Simulation summary

Crystal	Symmetry	Functional	Remark	Polycrystalline transverse sound velocity [km s⁻¹]	Θ_D (elastic) [K]
In4AlP4Sb	Imm2	DFT (PBEsol)	-	2.533	284.6
NiCs₂Cl₅	No. 123	DFT (PBEsol)	-	1.673	175.7
YScSe₃	No. 11	r2SCAN meta-GGA	-	2.236	246.6
Ti4CoAg3	P4/mmm	DFT (PBEsol)	doubtful: it relaxed to a cell whose proportions differ from the given one's by over 8%	2.090	282.6
AgNi₄Ir	No. 156	DFT (PBEsol)	-	2.497	361.6
FeHf₂N	No. 194	DFT (PBEsol)	-	2.802	386.6
MgTiCdGa	Pmmm	r2SCAN meta-GGA	-	2.993	379.0
Y2ScAlN4	Cmmm	DFT (PBEsol)	-	4.849	690.4